Compound & System & Theory & Remark & Result \\
\hline
P63mc 4H-SiC with 2.78% V occupancy of the C sublattice (1.3×10²¹ cm⁻³) & neutral charge state, periodic dopant images, hexagonal site coordinated by 4 Si, cell held at the pristine r2SCAN lattice, point symmetry m (Cs), SOC neglected & TASK on r2SCAN geometries & not checked against measurements; another form is close in energy, and other methods may prefer it; other states lie between the host-like edges & computed Δ(E_C − E_V) on doping for the host-like band edges 0.048 eV \\
Zn2SnO4 (P4122) with 12.5% of the Sn sites occupied by Mo (1.5×10²¹ cm⁻³) & periodic charge-neutral doping, pristine r2SCAN lattice constants, SOC not included & HSE06 on r2SCAN geometries & not checked against measurements; other states lie between the host-like edges & computed Δ(E_C − E_V) on doping for the host-like band edges 0.163 eV; computed doped-supercell band gap (filled to empty bands, sampled k-points) 1.505 eV \\
zinc-doped γ-InSe, R3m, with Zn substituting for 3.12% of the In atoms (5.3×10²⁰ /cm³) & bulk layered crystal, periodic neutral dopants, site beside 3 Se and 1 In (lower half of its layer, along z), undoped r2SCAN+rVV10 lattice, site symmetry 3m, no SOC & TASK on r2SCAN+rVV10 geometries & the same calculation in HSE06 missed its lab check; another form is close in energy, and other methods may prefer it & computed Δ(E_C − E_V) on doping for the host-like band edges -0.046 eV \\
Si-doped GaSb (F-43m, 5.5×10²⁰ cm⁻³, 3.12% of Ga sites substituted) & neutral dopants in a periodic supercell, lattice constants fixed at the undoped r2SCAN+rVV10 values, without SOC & TASK on r2SCAN geometries & the same calculation in HSE06 missed its lab check & computed Δ(E_C − E_V) on doping for the host-like band edges -0.029 eV \\
ZnSe:N (F-43m, [N] = 1.4×10²¹ cm⁻³, 6.25% of the Se sublattice) & periodic charge-neutral doping, pristine r2SCAN lattice constants, SOC not included & LAK on r2SCAN geometries & the same calculation in HSE06 missed its lab check & computed Δ(E_C − E_V) on doping for the host-like band edges -0.301 eV \\
InN (P63mc) with Ge on 1.39% of the In sites (4.5×10²⁰ cm⁻³) & periodic array of neutral dopants, at the undoped r2SCAN lattice, no spin-orbit coupling & LAK on r2SCAN geometries & the same calculation in HSE06 missed its lab check & computed Δ(E_C − E_V) on doping for the host-like band edges -0.018 eV \\
ZnSe:As (F-43m, [As] = 1.4×10²¹ cm⁻³, 6.25% of the Se sublattice) & periodic charge-neutral doping, pristine r2SCAN lattice constants, SOC not included & HSE06 on r2SCAN geometries & this method missed its lab check & computed Δ(E_C − E_V) on doping for the host-like band edges -0.187 eV \\
SiGe:Zn (F-43m, [Zn] = 1.5×10²¹ cm⁻³, 6.25% of the Si sublattice) & chemically ordered alloy, periodic neutral impurities, r2SCAN lattice of the undoped host, spin-orbit coupling neglected & LAK on r2SCAN geometries & the same calculation in HSE06 missed its lab check & computed Δ(E_C − E_V) on doping for the host-like band edges -0.273 eV \\